r²SCAN predicts that a Bi dopant on a Se site in ordered ZnSe$_{0.25}$S$_{0.75}$ (#215) (alloy with ordered site occupancies) (remark: this charge state isn't settled) has a d$_{NN}$(Bi–S) at q = +5 of 2.56 Å, a magnitude of the Bi displacement from its lattice site for defect charge +5 of 1.81 Å, a d$_{NN}$(Bi–Zn) at q = +2 of 2.84 Å and a magnitude of the Bi displacement from its lattice site for defect charge +2 of 0.02 Å.